Relaxed structures from a DFT study of Sb on Al's site in LaAlO3 (R-3c)

They can include metastable forms and reference structures, such as a clean host or a free molecule. Learned potentials proposed many of the starting structures, and made any amorphous part.

A periodic cell (Al31La32O96Sb), relaxed in r2SCAN:
160
Lattice="0 0 -13.1111 0 -12.3986 4.3704 -10.7375 6.1993 4.3704" pbc="T T T"
O -1.422 -0.626 -12.002
O -1.259 -2.208 -9.853
O -0.141 -4.643 -9.838
O -2.844 -0.013 -9.811
La -0.005 0.001 -9.83
O -6.621 2.194 -9.81
La -8.053 4.645 -9.83
Al 0.001 -3.099 -8.741
O -1.443 -8.683 -7.655
O -4.092 -4.025 -7.656
O -1.399 -3.777 -7.659
O -5.117 -1.568 -7.701
La -2.603 -1.588 -7.666
O -6.853 0.564 -7.701
O -4.139 1.002 -7.701
O -2.529 -6.22 -7.623
La -0.021 -6.203 -7.649
O -6.788 -3.73 -7.598
O -1.431 0.637 -7.598
O -7.891 3.092 -7.598
O -9.479 5.278 -7.648
Al -2.669 -4.665 -6.55
Al -0.011 -9.298 -6.543
Sb -5.37 0 -6.364
O -6.915 -1.352 -5.65
O -3.427 -0.662 -5.649
O -5.765 2.013 -5.649
O -1.256 -10.234 -5.459
O -3.922 -9.928 -5.503
O -5.512 -7.734 -5.483
La -2.688 -7.742 -5.467
O -3.963 -5.549 -5.467
O -6.647 -5.303 -5.451
O -1.258 -5.322 -5.457
La -5.349 -3.208 -5.454
La -8.158 1.586 -5.454
O -9.323 3.757 -5.45
O -0.201 -7.764 -5.446
O -2.779 -3.154 -5.44
O -9.397 -0.666 -5.44
O -8.412 -3.271 -5.33
O -1.016 -0.999 -5.33
Al -2.673 -10.837 -4.376
Al -5.372 -6.199 -4.37
Al -8.137 -1.627 -4.359
Al -2.577 -1.583 -4.359
O -4.143 -2.151 -3.359
O -7.846 0.012 -3.358
O -4.121 2.138 -3.358
O -2.523 -9.28 -3.285
La -5.378 -9.209 -3.296
O -4.084 -7.072 -3.288
O -6.784 -6.85 -3.285
O -1.403 -6.829 -3.253
La -8.073 -4.664 -3.268
La -2.672 -4.665 -3.279
O -10.567 -4.645 -3.281
O -5.221 -4.643 -3.283
O -6.824 -2.474 -3.252
O -2.5 -0.023 -3.251
O -9.465 2.192 -3.283
O -6.785 2.496 -3.252
O -10.595 4.65 -3.285
O -1.444 -2.509 -3.214
O -9.505 -2.145 -3.214
La -5.37 0 -3.157
Al -8.06 -7.71 -2.162
Al -2.68 -7.728 -2.18
Al -5.374 -3.092 -2.202
Al -8.045 1.549 -2.202
Al -2.69 1.542 -2.202
O -0.139 -10.853 -1.08
La -2.602 -10.776 -1.084
O -3.933 -8.577 -1.069
O -1.267 -8.406 -1.096
O -2.816 -6.177 -1.087
La -0.006 -6.205 -1.097
O -8.286 -6.125 -1.131
La -5.353 -6.148 -1.082
O -6.62 -3.992 -1.07
O -1.23 -4.04 -1.075
O -9.324 -3.698 -1.067
O -3.925 -3.719 -1.132
La -8.057 -1.562 -1.093
O -0.19 -1.575 -1.068
O -5.503 -1.541 -1.102
La -2.674 -1.546 -1.093
O -9.312 0.609 -1.132
O -3.968 0.655 -1.102
O -6.638 0.887 -1.102
La -10.702 3.059 -1.082
O -8.201 3.079 -1.071
O -6.681 -8.13 -0.96
Al -0.001 -9.301 0
Al -5.395 -9.189 0.012
Al -8.062 -4.639 0.003
Al -2.674 -4.637 -0.005
Al -10.733 -0.017 -0.004
Al -5.37 0 0.017
Al -0.007 -0.012 0.003
O -1.424 -9.949 1.087
La -8.057 -7.726 1.102
La -2.678 -7.73 1.092
O -6.794 -5.576 1.089
O -1.439 -5.55 1.117
O -9.482 -5.28 1.092
O -4.115 -5.259 1.086
La -10.729 -3.097 1.088
O -7.886 -3.106 1.109
La -5.368 -3.089 1.095
O -2.524 -3.081 1.064
La -0.008 -3.093 1.088
O -9.461 -0.924 1.064
O -4.099 -0.892 1.093
O -6.777 -0.656 1.093
O -10.551 1.543 1.086
La -8.045 1.543 1.095
O -5.233 1.546 1.094
La -2.696 1.546 1.095
O -6.802 3.731 1.109
O -9.486 4.021 1.089
O -5.16 -7.745 1.157
Al -10.701 -6.214 2.208
Al -5.364 -6.191 2.198
Al -0.022 -6.205 2.19
Al -2.686 -1.551 2.182
Al -8.055 -1.549 2.182
Al -10.734 3.091 2.198
Al -5.369 3.1 2.182
O -2.871 -9.288 3.238
O -9.216 -6.81 3.239
O -3.954 -2.489 3.238
O -8.233 0.019 3.237
O -1.287 -11.486 3.3
La -5.379 -9.291 3.277
La -0.054 -9.31 3.288
O -6.595 -7.125 3.303
O -1.296 -7.099 3.284
O -3.94 -6.793 3.295
La -2.678 -4.651 3.274
La -8.051 -4.647 3.281
O -5.551 -4.645 3.281
O -9.338 -2.456 3.258
O -6.644 -2.181 3.301
La -5.37 0 3.279
O -9.301 2.48 3.282
Al -8.041 -7.748 4.373
Al -2.702 -7.746 4.366
Al -5.365 -3.116 4.365
Al -8.07 1.554 4.365
O -4.125 -8.394 5.434
La -8.128 -1.602 5.445
La -10.717 -6.208 5.473
O -7.886 -6.198 5.463
La -5.372 -6.209 5.458
O -9.468 -4 5.456
O -10.626 -1.55 5.453
O -9.494 0.906 5.455
Al -8.086 -4.675 6.579
O -9.344 -5.663 7.61
